With r2SCAN, we obtain for Sr<sub>2</sub>Zn<sub>3</sub> intermetallic (Cmcm) a 3d orbital population per Zn atom (occupied states) of 10 and a DOS-weighted average of E − E<sub>F</sub> over occupied Zn 3d states of -7.34 eV.
Calculations on calcium bismuth oxide (Ca<sub>4</sub>Bi<sub>2</sub>O<sub>9</sub>) (P2<sub>1</sub>/c) with r2SCAN yield a m<sub>e</sub>* along b of 0.63 m0, a m<sub>e</sub>* along a of 0.95 m0 and an electron effective mass perpendicular to the ab plane of 1.4 m0.
With r2SCAN+rVV10, we obtain for C5H10Cl3MoO2 (P-1) a formation energy relative to the convex hull of 73 meV atom⁻¹, a cohesive energy (E<sub>coh</sub>) of 4.26 eV/atom and a volumetric mass density of 2.04 g cm⁻³.
Calculations on ScTaPt4 (C2/m) with r2SCAN yield a Re(ε) at 633 nm of 5.3 and an imaginary part of the relative permittivity at 633 nm of 16.